ordered W0.75Mo0.25SSe [#156], -2% biaxial strain in the (0001) plane by PBE+D3(BJ) (remark: doubtful) → hole mass (harmonic mean over directions) 0.889 m_e
barium sulfide (Ba2S3) [#109] by WC → hole mass (harmonic mean over directions) 1.136 m_e
Sn7ZnO8 [Cm] by DFT (LDA) → hole mass (harmonic mean over directions) 2.323 m_e
Ga2BP3 [#44], at 20 GPa by GLLB-SC → hole mass (harmonic mean over directions) 0.270 m_e
ordered Na0.5Li0.5Ta0.5Nb0.5O3 [#146] by DFT-PBEsol (remark: doubtful) → hole mass (harmonic mean over directions) 2.215 m_e
W3MoS7Te, sheet, -1.2% biaxial strain in its plane by GFN1-xTB (tight binding) → hole mass (harmonic mean over directions) 3.539 m_e, energy relative to the unstrained cell 3.310 meV/atom, mean in-plane stress, positive in tension -1.506 N/m
Rb2GeSe3 [#12], -2.4% uniaxial strain along [001] by DFT-PBEsol → hole mass (harmonic mean over directions) 1.381 m_e, energy relative to the unstrained cell 1.654 meV/atom, uniaxial stress, positive in tension -0.546 GPa
MgSbF5 [#14] by DFT (LDA) → hole mass (harmonic mean over directions) 4.042 m_e
VOCl3 [#136], at 1.5 GPa by rev-vdW-DF2 (remark: doubtful) → hole mass (harmonic mean over directions) 1.178 m_e
cristobalite-like germanium diselenide [#122], -2.4% uniaxial strain along [100], other dimensions held by DFT (LDA) → hole mass (harmonic mean over directions) 0.359 m_e
ordered W0.25Mo0.75S0.75Te1.25 [#6], at 3 GPa by rev-vdW-DF2 (remark: doubtful) → hole mass (harmonic mean over directions) 1.914 m_e
ordered In0.4Ga0.6P [#160] by DFT-PBEsol → hole mass (harmonic mean over directions) 0.206 m_e